Simulation summary

| formula | space group | system | theory | remark | result |
|---|---|---|---|---|---|
| diamond-cubic Ge | Fd-3m | S on Ge's site next to Sb on Ge's site, at the measured lattice, charge +1, C3v symmetry, atom: the defect's S, with 3 Ge as neighbours | r2SCAN meta-GGA | - | highest single-atom vibrational wavenumber with all other atoms frozen 270 1/cm; middle principal Einstein frequency of the atom with the rest of the lattice held fixed 270 1/cm; lowest principal Einstein frequency of the atom with the rest of the lattice held fixed 167 1/cm |
| 4H-SiC | P63mc | vacancy of Si next to interstitial H, 4H polytype, charge -3, Cs symmetry, atom: the defect's H, with 1 C as neighbours | r2SCAN meta-GGA | further local modes may be missing | highest single-atom vibrational wavenumber with all other atoms frozen 2828 1/cm; middle principal Einstein frequency of the atom with the rest of the lattice held fixed 958 1/cm; lowest principal Einstein frequency of the atom with the rest of the lattice held fixed 945 1/cm |
| baddeleyite-type HfO2 | - | nearest-neighbor Si(Hf)–Si(Hf) pair, charge -2, C1 symmetry, atom: the defect's Si with the shorter distance to its nearest O, with 4 O as neighbours | r2SCAN meta-GGA | - | highest single-atom vibrational wavenumber with all other atoms frozen 647 1/cm; middle principal Einstein frequency of the atom with the rest of the lattice held fixed 598 1/cm; lowest principal Einstein frequency of the atom with the rest of the lattice held fixed 492 1/cm |
| α-quartz SiO2 | P3221 | C on O's site next to interstitial Li, charge 0, C1 symmetry, atom: the defect's C, with 3 Si as neighbours | r2SCAN meta-GGA | further local modes may be missing | highest single-atom vibrational wavenumber with all other atoms frozen 897 1/cm; middle principal Einstein frequency of the atom with the rest of the lattice held fixed 817 1/cm; lowest principal Einstein frequency of the atom with the rest of the lattice held fixed 453 1/cm |
| β-Si3N4 | - | point defect C(N), charge +1, C3 symmetry, atom: the defect's C, with 1 N and 3 Si as neighbours | r2SCAN meta-GGA | - | highest single-atom vibrational wavenumber with all other atoms frozen 811 1/cm; middle principal Einstein frequency of the atom with the rest of the lattice held fixed 810 1/cm; lowest principal Einstein frequency of the atom with the rest of the lattice held fixed 528 1/cm |
| diamond cubic Si | Fd-3m | nearest-neighbor F(i)–Au(Si) pair, charge +1, Cs but nearly C3v symmetry, atom: the defect's F, with 1 Si as neighbours | r2SCAN meta-GGA | further local modes may be missing | highest single-atom vibrational wavenumber with all other atoms frozen 662 1/cm; middle principal Einstein frequency of the atom with the rest of the lattice held fixed 108 1/cm; lowest principal Einstein frequency of the atom with the rest of the lattice held fixed 99 1/cm |
| w-AlN | - | point defect N(i), charge +1, Cs symmetry, atom: the defect's N, with 1 N and 2 Al as neighbours | r2SCAN meta-GGA | - | highest single-atom vibrational wavenumber with all other atoms frozen 1108 1/cm; middle principal Einstein frequency of the atom with the rest of the lattice held fixed 621 1/cm; lowest principal Einstein frequency of the atom with the rest of the lattice held fixed 274 1/cm |
| monoclinic ZrO2 | P2_1/c | point defect N(i), charge +1, C1 symmetry, atom: the defect's N, with 2 O and 2 Zr as neighbours | r2SCAN meta-GGA | - | highest single-atom vibrational wavenumber with all other atoms frozen 717 1/cm; middle principal Einstein frequency of the atom with the rest of the lattice held fixed 571 1/cm; lowest principal Einstein frequency of the atom with the rest of the lattice held fixed 508 1/cm |
| α-Al2O3 | R-3c | Ca on Al's site next to interstitial H, charge +2, C1 symmetry, atom: the defect's H, with 1 O as neighbours | r2SCAN meta-GGA | - | highest single-atom vibrational wavenumber with all other atoms frozen 3223 1/cm; middle principal Einstein frequency of the atom with the rest of the lattice held fixed 1215 1/cm; lowest principal Einstein frequency of the atom with the rest of the lattice held fixed 721 1/cm |
| wurtzite GaN | P63mc | F on N's site next to a vacancy of Ga, charge -1, Cs symmetry, atom: the defect's F, with 3 Ga as neighbours | PBEsol at r²SCAN's lattice | - | Einstein wavenumber ν̃_E in the stiffest direction with the remaining atoms held fixed (supercell of 72 sites, one k-point) 292 1/cm |
| β-Ga2O3 | C2/m | nearest-neighbor H(i)–Li(Ga) pair, charge +1, at a 4-fold site of Ga, Cs symmetry, atom: the defect's H, with 1 O as neighbours | r2SCAN meta-GGA | further local modes may be missing | highest single-atom vibrational wavenumber with all other atoms frozen 3551 1/cm; middle principal Einstein frequency of the atom with the rest of the lattice held fixed 847 1/cm; lowest principal Einstein frequency of the atom with the rest of the lattice held fixed 685 1/cm |